Calculated properties

Formula	Case	Method	Remark	log₁₀ of the uptake rate on bare Si relative to that on Si3N4 (T = 400 °C)
bare Si(100), with buckled dimers (p(2×2)) versus amorphous Si3N4 with 4.3 NH2 and 4.3 NH per nm²	initial uptake of BCl3 with no inhibitor, precursor partial pressure 10 Pa	transition-state theory on rev-vdW-DF2//r2SCAN+rVV10 (no better than guessing on published processes)	this method missed its lab check on sticking probabilities; first steps on ideal surfaces, not a film's selectivity; one patch of a glass that a learned potential made; the slab has a lower form; this approach missed its lab check on selectivity; uptake on bare Si may be too high	-0.8